Computed values

[r2SCAN] Mg3HgTe4 in P-43m, Bi substituting for Te, 1 in 16: lattice constant a = 6.504 Å, mean distance from the doped site to its 4 nearest neighbours = 2.846 Å, change in volume per atom = 0.574 %
[HSE06] LaFe2Si, (11-20) slab, thickness ≈ 8 Å, indices referred to the ordered cell, Ni substituted for the outermost Fe: density of states within about 0.2 eV of the Fermi level = 0.330 states/eV per atom, spin polarisation near the Fermi level = -9.23 %, largest spin moment on one atom = 2.729 μB
[r2SCAN] Co3PdNi(0 0 1) surface in Cmcm, orthorhombic, 8.1 Å thick film: surface energy = 1.9 J/m²
[DD-RSH-CAM] WMo3S7Te in Pm, monoclinic, neutral native Te interstitial, simulation box of 24 atoms (remark: doubtful: the cells may differ in a second way, such as a distortion that only some of them made, so their differences needn't come from the stated change): theoretical widest gap near the Fermi level = 0.783 eV, theoretical gap between filled and empty levels = 0.783 eV
[vdW-DF3-opt1] WRhPt(1 0 0) surface in Imm2, orthorhombic, 6.8 Å thick film: work function = 4.9 eV
[r2SCAN+SOC] RuSnPb7 in P-6, hexagonal: theoretical band gap = 0.0 eV
[PBEsol] Fe2Nb2O7(0 1 0) surface in C2/m, monoclinic, 8.1 Å thick film: ionization energy = 5.2 eV
[LDA] ordered Mg0.5Hg0.5Se(1 1 0) surface in I-42d, tetragonal, 10.6 Å thick film (remark: doubtful: it includes the strain energy of another functional's geometry): surface energy = 0.4 J/m²
[PBEsol] In5GaAl2As8 in Amm2, orthorhombic: volume = 26 Å³ per atom
[r2SCAN] Cd3SnS2TeSe in Pmm2, orthorhombic: mean distance from Te to its 6 nearest neighbours = 2.955 Å
[r2SCAN+rVV10] CoAgAl2(1 0 0) surface in I-4m2, tetragonal, 11.0 Å thick film: surface energy = 1.9 J/m²
[r2SCAN+D3(BJ)-ATM] Y2InAlN4 in Pm, monoclinic, neutral O in an interstitial position, simulation box of 32 atoms: theoretical widest gap near the Fermi level = 1.497 eV, theoretical gap between filled and empty levels = 1.497 eV
[PBEsol] CePdP(11-20) surface in P63/mmc, hexagonal, 6.2 Å thick film: density of states within about 0.2 eV of the Fermi level = 2.793 states/eV per atom, spin polarisation near the Fermi level = 81.52 %, largest spin moment on one atom = 0.777 μB
[LDA] Ta3NbN4O4 in Cm, monoclinic: hole mass (harmonic mean over directions) = 1.020 m_e, energy of mixing from TaNO and NbNO in the C2/m structure = 4.201 meV/atom
[PET-OMat-S (machine-learned potential)] Ba2LuInSe5 in P21, monoclinic, neutral In vacancy, 36-atom cell, chemical potentials of the pure elements: formation energy = 2.9 eV
[WC] Rb2AgCoCl6 in P-3m1, trigonal: lowest optical phonon at the zone centre (negative if imaginary) = 48.30 cm⁻¹
[MS-B86bl] In4Ga3AlN8 in Cmm2, orthorhombic, substitutional As on the N site (next to 3 Ga and 1 In), 1 out of 16: theoretical gap between filled and empty levels = 0.000 eV
[PBEsol] MoMn2Ga in P4/mmm, (110) surface, 6.3 Å film (remark: doubtful): surface energy = 2.2 J/m²
[TM] Au6Si in P4/mmm, tetragonal: density of states within about 0.4 eV of the Fermi level = 0.321 states/eV per atom
[HSE06] SrAgZn2In(1 0 0) surface in Imm2, orthorhombic, 8.6 Å thick film: density of states within about 0.2 eV of the Fermi level = 0.427 states/eV per atom
[PBEsol] copper(I) tetracyanoborate (CuBC4N4) in P-43m, cubic, substitutional Pb on the B site, 1 out of 4: mean distance from the doped site to its 4 nearest neighbours = 2.381 Å, change in volume per atom = 8.333 %
[r2SCAN+D3(BJ)-ATM+SOC] Ca2AuGa in Amm2, orthorhombic: density of states within about 0.2 eV of the Fermi level = 0.727 states/eV per atom, mean Fermi velocity = 4.280 10⁵ m/s
[HSE06+D3] Sb2STe2 in R-3m, rhombohedral, nanosheet, 2-layer stack: theoretical band gap = 0.8 eV
[r2SCAN] CuInS2 in Pnma, (100) surface, 19.2 Å film: surface energy = 0.4 J/m²
[r2SCAN] lithium fluorosilicate (Li2SiF6) in P321, trigonal: volume = 10 Å³ per atom
[PET-OMat-S (machine-learned potential)] Y2Ni4CuAs3 in P-4m2, tetragonal, neutral native Y interstitial, 30-atom cell, chemical potentials of the pure elements: formation energy = 3.2 eV
[r2SCAN] TaNb2Mo3(1 1 0) surface in Amm2, orthorhombic, 7.8 Å thick film: theoretical band gap = 0.0 eV
[HSE06+D3(BJ)] Ti2SnS4Te2 in Cm: density of states within about 0.4 eV of the Fermi level = 0.184 states/eV per atom, energy of mixing from Ti3S4Te2 and Sn3S4Te2 in the C2/m structure = 52.55 meV/atom
[HSE06] AgCd2InSe4 in I-42m, tetragonal, substitutional Au on the Ag site, 1 out of 4: theoretical widest gap near the Fermi level = 0.998 eV, theoretical gap between filled and empty levels = 0.998 eV
[PBEsol] RuNi4Al5 in P4/m, tetragonal, neutral Al vacancy (14-fold site), simulation box of 30 atoms: density of states within about 0.4 eV of the Fermi level = 0.482 states/eV per atom
[r2SCAN] Ta2V3Ni in R-3m, rhombohedral, neutral Ta vacancy, simulation box of 24 atoms: mean outward shift of the defect site's first shell of neighbours = 0.002 Å, largest shift of a host atom = 0.067 Å
[PBEsol] HfTa2Nb3C6 in P3m1, trigonal, substitutional Ge on the C site (site 5 of 6), 1 out of 24: substitution energy = 3.5 eV